amorphous In-Ga-Zn oxide (In:Ga:Zn = 1:3:2), Ga atom (bonded to 4 O; 3.83 Å from the defect) at an O vacancy (charge 0; the missing O was bonded to 1 In and 2 Zn; nearest metals Zn at 1.8 Å, In at 1.8 Å, Zn at 1.8 Å, In at 3.4 Å and In at 3.4 Å)
functional: r2SCAN
remark: such values missed their lab check; a learned potential made the glass
quadrupole coupling C_Q of ⁷¹Ga: 10.0 MHz
field-gradient asymmetry η: 0.42

an Al dangling bond (backed by three N) with added O near the interface of Si3N4 on the polar faces of Al0.25Ga0.75N, 0.7 Å into the Al0.25Ga0.75N from interface 1, the metal face, (0001), of Al0.25Ga0.75N against Si3N4
functional: r2SCAN
remark: one site in one model; the site was built around H, so may be tight; a lower structure may be missing; the passivant also bonds to other atoms; the defect moves or rebonds away from this site; not checked against measurements
passivation reaction energy (negative if exothermic) exchanging atoms with O2 molecules (Fermi level at mid-gap of Al0.25Ga0.75N): -5.21 eV
passivation reaction energy (negative if exothermic) from H2O, releasing H2 (Fermi level at mid-gap of Al0.25Ga0.75N): -2.72 eV

amorphous InGaZnO_x (In/Ga/Zn molar ratio 3/2/1), O atom (bonded to 2 In and 2 Zn at 2.05 to 2.22 Å), pristine structure from quench run 5
functional: r2SCAN with semicore states
remark: such values missed their lab check; a learned potential made the glass
quadrupole coupling C_Q of ¹⁷O: 2.72 MHz

Rh(111)/Si-terminated 3C-SiC(111) coincidence interface containing Mg, areal solute density 1/0.75 nm⁻², commensurate 4:3 surface cells, θ = 30°, ε(SiC) = 0.7%, 0.7%
functional: RPBE
remark: not checked against measurements; an idealized interface, with no sites tried inside the SiC
segregation energy from a substitutional site in bulk Rh (negative if bound) (most stable site): -0.27 eV

aqueous cleavage of the Si-O bond of Si(OH)3-OB(OH)3⁻ (a cluster model of borosilicate glass) by HF with HCl, explicit solvation by 3 extra waters, 1 molar etchant in preassociated form, associative channel
functional: ωB97M-V/C-PCM//B3LYP-D4
remark: this method missed its lab check; the change with temperature is unreliable
log10 of the Eyring rate per bond in s⁻¹ (80 °C, 1 mol/L of preassociated etchant): 7.1

amorphous ternary oxide containing indium and gallium in a mole ratio of 1 to 5, nearest metal to an H on metal at an O vacancy holding one H (charge -1; with two electrons trapped on metals)
functional: HSE06 ΔSCF on r2SCAN geometries
remark: not checked against measurements; a learned potential made the glass; without the cell's charged background, about 0.2 eV higher per unit of positive charge; some sites may ionize in a larger cell; some sites include a lasting rearrangement of the glass; most sites are probably less stable than at charge +1
core-level Ga 2p binding-energy shift (relative to its element's mean in the defect-free film, mean over 22 sites where that is Ga): -0.25 eV
core-level Ga 2p binding-energy shift (relative to its element's mean in the defect-free film, lowest of 22 sites where that is Ga): -1.06 eV
core-level Ga 2p binding-energy shift (relative to its element's mean in the defect-free film, highest of 22 sites where that is Ga): 0.56 eV
core-level Ga 2p binding-energy shift (relative to its element's mean in the defect-free film, mean over the 11 sites where it's bonded to 3 O and 1 H): -0.27 eV
core-level Ga 2p binding-energy shift (relative to its element's mean in the defect-free film, mean over the 10 sites where it's bonded to 4 O and 1 H): -0.17 eV

IrSi [Pnma, orthorhombic], I in an interstitial position, competing low-energy geometry, I_Si plus the kicked-out Si in an off-lattice position, I coordination: 6 Ir + 2 Si, d(I–nearest ideal Si site) = 0.12 Å
functional: r2SCAN+rVV10 on rescaled r2SCAN geometries
remark: not checked against measurements; the lowest interstitial has a host atom off its site, which may take a high barrier to reach; the small cell strains the interstitial, raising its energy
relative energy (above r2SCAN's most stable site, which has I next to 6 Ir and 3 Si, host Si displaced off the lattice sites; without zero-point energy): 0.08 eV

lanthanum and scandium co-doped monoclinic ZrO₂ (P21/c) on 3.12% and 3.12% of cation sites respectively, with 1.56% of O sites vacant for charge compensation, no applied stress, one SQS realization with cell contents Zr₃₀LaScO₆₃
functional: r2SCAN
remark: not checked against measurements
shortest edge of the pseudocubic cell: 5.164 Å
middle edge of the pseudocubic cell: 5.237 Å
longest edge of the pseudocubic cell: 5.339 Å

amorphous InGaZnO_x (In/Ga/Zn molar ratio 5/1/6), O atom (bonded to 1 In, 1 Ga and 2 Zn; 2.98 Å from the defect) at an O vacancy (charge 0; the missing O was bonded to 4 Zn; nearest metals Zn at 1.6 Å, Zn at 1.6 Å, Zn at 1.7 Å, Zn at 2.1 Å and Ga at 3.5 Å)
functional: HSE06 on r2SCAN geometries
remark: such values missed their lab check; a learned potential made the glass
quadrupole coupling C_Q of ¹⁷O: 2.15 MHz

the reaction SiH3CH3* → CH3* + SiH3* on Si-terminated NiSi2(111) precovered with 9.5 Cl per nm², 1.15 nm² cell
functional: harmonic transition-state theory on RPBE//rev-vdW-DF2
remark: the surface itself rearranges; the layer rearranges into a higher form than its reference, and a lower one may exist; the barrier may be too high, as the path starts above the reactants' lowest state
log10 of the backward rate constant in s⁻¹ (300 °C, per site at unit coverages): -1.9

amorphous InGaZnO_x (In/Ga/Zn molar ratio 2/1/3), Ga atom (bonded to 4 O; 3.58 Å from the defect) at an O vacancy (charge 0; the missing O was bonded to 1 Ga and 3 Zn; nearest metals Ga at 1.6 Å, Zn at 1.7 Å, Zn at 1.9 Å, Zn at 2.4 Å and Zn at 3.4 Å)
functional: LAK on r2SCAN geometries
remark: such values missed their lab check; a learned potential made the glass
quadrupole coupling C_Q of ⁷¹Ga: 5.2 MHz

substitutional Rh (Ru site, 4.2 Å deep) in Ru/Si-terminated RuSi(110) (CsCl prototype)
functional: BEEF-vdW on rescaled rev-vdW-DF2 geometries
remark: the same calculation in rev-vdW-DF2 missed its lab check on pure metals
substitution energy (Rh taken from solid Rh, Ru returned to solid Ru): -0.03 eV

amorphous InGaZnO_x (In/Ga/Zn molar ratio 1/2/1), O atom (bonded to 1 Ga and 2 Zn; 2.93 Å from the defect) at an O vacancy holding two H (charge +2; as one H on metal and a hydroxyl; the missing O was bonded to 1 In, 1 Ga and 1 Zn; nearest metals Zn at 1.9 Å, Ga at 2.1 Å, In at 2.9 Å, Ga at 3.3 Å and Ga at 3.3 Å)
functional: HSE06 on r2SCAN geometries
remark: such values missed their lab check; a learned potential made the glass
quadrupole coupling C_Q of ¹⁷O: 5.05 MHz

TiN(111), with a full layer of NH in the places of the next N, Ta atom (in C8H24N4Ta; bonded to 4 N, and to N of the surface) of the adsorbed product of the step N-H* + Ta(NMe2)5 → N-Ta(NMe2)4* + HNMe2, coverage 1.08 per nm²
functional: PBEsol ΔSCF on r2SCAN+rVV10 geometries
remark: its lab check passed, but had no case like this; an idealized termination; its calibration, in a metal, may not carry over; the product may have lower forms; less sure for a transition metal in a compound
core-level Ta 4f7/2 binding energy (from the Fermi level, calibrated to one measured line): 24.46 eV

amorphous In-Ga oxide (In:Ga = 2:1), In atom (bonded to 5 O; 2.88 Å from the defect) at interstitial H (charge +1; as a hydroxyl; nearest metals In at 2.5 Å, In at 2.7 Å, In at 2.7 Å, In at 2.8 Å and In at 2.9 Å)
functional: r2SCAN
remark: not checked against measurements; a learned potential made the glass; without the cell's charged background, about 0.2 eV higher per unit of positive charge; with the core hole its sign may differ
initial-state In 1s binding-energy shift (relative to its element's mean in the defect-free film): 0.01 eV
initial-state In 1s binding-energy shift (relative to the same atom without the defect): 0.14 eV

ZrHfO₄ [Pc, monoclinic], complex of W replacing Hf and Al replacing Zr, polar orthorhombic phase, Hf and Zr in alternate (001) planes, charge 0, spin 1/2, about C1 symmetry, nucleus: Zr with 7 O at 2.03 to 2.31 Å, 3.45 Å from the atom with the most spin
functional: PBEsol on HSE06 geometries
remark: not checked against measurements
quadrupole coupling eQVzz/h of ⁹¹Zr: 19.9 MHz

low-cristobalite SiO₂(101) carrying 4.9 single (Q³) SiOH groups per 100 Å², reaction Ga-O-H* + GaMe3 → Ga-O-GaMe2* + CH4 (next cycle's ligand exchange; following O-H* + GaMe3 → O-GaMe2* + CH4 and then O-GaMe2* + H2O → O-GaMe(OH)* + CH4 and then O-GaMe(OH)* + H2O → O-Ga(OH)2* + CH4; the grafted Ga is bonded to one O and one OH of the surface), slab area 1.63 nm² per cell
functional: transition-state theory on HSE06-D3(BJ)//r2SCAN+rVV10
remark: r2SCAN+rVV10 missed its lab check on barriers; a higher saddle may lie on the way; a lower path may exist; the starting surface has a lower form
log10 of the rate constant of crossing the barrier in s⁻¹ (from the adsorbed state, 300 °C): 4.9
log10 of the rate constant of crossing the barrier in s⁻¹ (from the adsorbed state, 400 °C): 6.2

monoclinic Ga₂O₃, complex of H in an interstitial position and N replacing O, O site, CN = 3 (Ga), d_avg = 1.87 Å, M = 1 μB (q = +1), 0 μB (q = 0), metastable at q = 0
functional: HSE06
remark: one charge is never the lowest (negative U); such energies were too low in their lab check
vertical emission energy if radiative (electron capture at charge +1): 0.48 eV
vertical photoionization energy (electron release from charge 0): 2.69 eV

bare h-La₂O₃(0001), band of the Mo-Cl stretch of Cl bonded to Mo (mixed with the La-O stretch of O bonded to La and Mo; one mode per cell) at the reacting site after the step MoO2Cl2 → MoO2Cl* + Cl*, supercell cross-section 1.2 nm²
functional: PBEsol
remark: the product may have lower forms
mean length of the stretching bonds: 2.286 Å

gas-phase protonolysis of CpTa(CO)4 by PH₃, giving Ta(PH₂)(CO)₄ and CpH
functional: ωB97M-V//ωB97X-D3(BJ)
Eckart tunneling factor at the highest transition state (100 °C): 1
Eckart tunneling factor at the highest transition state (200 °C): 1
Eckart tunneling factor at the highest transition state (300 °C): 1
Eckart tunneling factor at the highest transition state (400 °C): 1

β-Si3N4(0001) with 6.0 NH2 and 6.0 NH per nm², reaction N-H* + HfCl4 → N-HfCl3* + HCl (first ligand exchange), 1.50 nm² cell
functional: RPBE//r2SCAN+rVV10
remark: not checked against measurements
adsorption energy before reaction (negative if bound): -0.07 eV

shorted FeCAP made of (001)-oriented Pca21 Hf₀.₅Zr₀.₅O₂ and (111)-oriented, tantalum-terminated TaN electrodes, 8 cation planes thick, ordered alloy, rock-salt TaN strained to fit the film, abrupt single-domain model, polarization counted from cubic fluorite, with 1/2 O removed for each outermost cation at its top interface
functional: spin-polarized r2SCAN+rVV10 on geometries relaxed without spin
remark: not checked against measurements; an electrode reconstructed
energy difference between the polarities (polarized up minus down): 0.14 J/m²

alpha-Al₂O₃ [R3̄c, rhombohedral], complex of Zn replacing Al and Hf replacing Al, charge +1, spin 1/2, about C1 symmetry, nucleus: O with 4 Al at 1.86 to 1.99 Å, 2.4 Å from the atom with the most spin
functional: DD-PBE0 on HSE06 geometries
remark: HSE06, which gave the structure, may spread the hole too far
isotropic ¹⁷O hyperfine coupling a: -14.4 MHz
axial ¹⁷O hyperfine coupling b (A∥ = a + 2b): -16.0 MHz
quadrupole coupling eQVzz/h of ¹⁷O: 2.82 MHz
net spin on the atom (in its Voronoi cell): 0.091 electrons

cubic diamond (C), complex of a single vacancy and Be on a lattice site, charge +1, spin 1/2, about Cs symmetry, nucleus: Be with 6 C at 1.95 to 2.07 Å, part of the defect, 2.03 Å from the atom with the most spin
functional: PBEsol on HSE06 geometries
remark: may not be the lowest state of this charge
isotropic ⁹Be hyperfine coupling a: 1.09 MHz
axial ⁹Be hyperfine coupling b (A∥ = a + 2b): -2.62 MHz
quadrupole coupling eQVzz/h of ⁹Be: 1.02 MHz
net spin on the atom (in its Voronoi cell): 0.123 electrons

rock salt AlN with C on 4.17% of the anion sites and O on 4.17% of the anion sites, supercell of Al₄₈C₂N₄₄O₂, σij = 0 for all components
functional: r2SCAN+rVV10
effective coordination number of C: 6.0
mean bond length of C: 1.997 Å

Ca2Pt2Cd [Immm], (111) top surface, current in that plane and perpendicular to [1-10], single crystal with fully diffuse surfaces
functional: r2SCAN + a Boltzmann size-effect model
remark: not checked against measurements; its bulk resistivity comes from a calculation that missed its lab check
square-wire resistivity at 295 K (5 nm wide): 52.9 μΩ cm
square-wire resistivity at 295 K (10 nm wide): 32.6 μΩ cm
square-wire resistivity at 295 K (20 nm wide): 22.4 μΩ cm

the aqueous cleavage of the Si-O bond of Si(OSiH3)2(OH)-OH (a cluster model of SiO2) by HO2⁻ (keeping its O-O bond), 3 further explicit waters, etchant at 1 mol/L, associative path
functional: ωB97M-V/SMD//B3LYP-D4
remark: this method missed its lab check
electronic energy of the reactant complex relative to the separated reactants: -85.5 kJ/mol
electronic energy of the first transition state relative to the separated reactants (Si-O forms): -43.2 kJ/mol
electronic energy of the first intermediate relative to the separated reactants (adduct): -75.0 kJ/mol
electronic energy of the second transition state relative to the separated reactants (H transfer): -16.7 kJ/mol
electronic energy of the second intermediate relative to the separated reactants (adduct): -15.6 kJ/mol
electronic energy of the third transition state relative to the separated reactants (Si-O breaks): -11.9 kJ/mol

4H-SiC, Be replacing C, 4H polytype, charge +3, spin 1/2, on the quasi-cubic site of C, about C1 symmetry, nucleus: Be with 3 C at 1.83 to 1.84 Å and 6 Si at 2.24 to 2.37 Å, part of the defect, 3.9 Å from the atom with the most spin
functional: HSE06
principal ⁹Be hyperfine value (smallest in size): -10.8 MHz
principal ⁹Be hyperfine value (middle in size): -11 MHz
principal ⁹Be hyperfine value (largest in size): -16.1 MHz

α-GaN, complex of F in an interstitial position and a Ga-site vacancy, spin-polarized, total moment 1 μB at charge state +1 and 2 μB at charge state 0
functional: HISS
remark: the spin is unsure; may be a broken-symmetry spin state; the same atoms are lower as another defect; such values missed their lab check
vertical emission energy if radiative (electron capture at charge +1): 1.72 eV
vertical photoionization energy (electron release from charge 0): 3.22 eV
vertical emission energy if radiative (hole capture at charge 0): 0.84 eV
vertical photoionization energy (hole release from charge +1): 2.34 eV

Si vacancy with added 4 H near the interface of SiO2 on 4H-SiC(11-20), 2.3 Å into the 4H-SiC from interface 1
functional: HISS
remark: one site in one model; the defect moves or rebonds away from this site; its rebonding leaves an atom further out short of a bond; not checked against measurements
passivation reaction energy (negative if exothermic) exchanging atoms with H2 molecules (Fermi level at mid-gap of 4H-SiC): -5.93 eV

p(2×2) asymmetric-dimer reconstruction of clean Ge(100), C atom (in C2H6Al; bonded to 3 H and Al; one of 2 alike) of the adsorbed product of the step AlMe3 → AlMe2* + Me*, adsorbed at a surface density of 0.78 × 10¹⁴ per cm²
functional: PBEsol ΔSCF on r2SCAN+rVV10 geometries
remark: its lab check passed, but had no case like this; the product may have lower forms
core-level C 1s binding energy (from the vacuum level of the adsorbate-free surface, calibrated to one measured line): 287.82 eV

an extra Ni atom in amorphous Si2N2O, Fermi level at mid-gap
functional: HSE06 on r2SCAN geometries
remark: not checked against measurements; a learned potential made the glass
most stable charge state: 0.00 e